DFT results

As measured, ZnO (adamantine, P63mc) has an electron mobility of 200 cm²/(V s) (300 K, Hall mobility). According to PBEsol on HSE06 bands + SOC, B3 zinc(II) oxide has an electron mobility at 300 K (mean over directions) of 310.6 cm²/(V s), an electron mobility at 300 K (along the stress) of 310.6 cm²/(V s) and an electron mobility at 300 K (across the stress, on average) of 310.6 cm²/(V s).

According to PET-OMAD-S (machine-learned potential), ordered Zn0.75Cd0.25Se in Cm has a shear modulus (Hill average) of 22.88 GPa, a Young's modulus (Hill average) of 60.71 GPa, a highest zone-centre vibration of the computed cell of 214.2 cm⁻¹, an energy of mixing from CdSe and ZnSe in the P63mc structure of 14.84 meV/atom, a Poisson's ratio (Hill average) of 0.327 and a longitudinal speed of sound in a polycrystal of 4.039 km/s.

In the lab, CaS (Fm-3m) at ambient pressure shows a smallest direct gap of 5.3 eV. According to PBEsol+D3, rock-salt CaS in Fm-3m (at 2 GPa) has a theoretical smallest direct gap of 2.933 eV.

According to PET-MAD-S 1.6 (machine-learned potential), AlIn2N2Sb in I-4m2 has a volume of 18.3 Å³/atom.

At the DFT (PBEsol) level, cristobalite-type BPO4 in I-4 shows a mean electron effective mass of 0.58 m_e.

At the r2SCAN meta-GGA level, In2Cu intermetallic in P-3m1 (remark: doubtful) shows a mean Fermi velocity of 11.14 10⁵ m/s.

At the DFT (PBEsol) level, rock-salt CaTe in Fm-3m shows a Poisson's ratio (Hill average) of 0.241, a longitudinal speed of sound in a polycrystal of 4.084 km/s, a transverse speed of sound in a polycrystal of 2.385 km/s and an elastic Debye temperature of 250.0 K.

When NaF (NaCl structure, Fm-3m) at ambient pressure is measured, the transverse speed of sound is 3.323 km/s (polycrystal, derived from elastic constants and density, VRH average) and the Debye temperature is 492 K (298 K, from elastic constants). When NaF (rock salt, Fm-3m) at ambient pressure is measured, the longitudinal speed of sound is 5.66 km/s (polycrystal). According to PET-OMAD-S (machine-learned potential), rock-salt NaF in Fm-3m (at 6 GPa) has a longitudinal speed of sound in a polycrystal of 6.426 km/s, a transverse speed of sound in a polycrystal of 3.620 km/s and an elastic Debye temperature of 533.9 K.